Computed values

| Crystal | Space group | Functional | Theoretical energy band gap [eV] |
|---|---|---|---|
| Rh3Sb | P63/mmc, hexagonal | WC | 0.00 |
| Ta2InC | R3m | HSE06 hybrid DFT | 0.00 |
| BaLuCuSe3 | Cmcm, orthorhombic | r2SCAN+D3(BJ) | 1.18 |
| Sc3PdAg2 | P4/mmm, tetragonal | HSE06 hybrid DFT | 0.00 |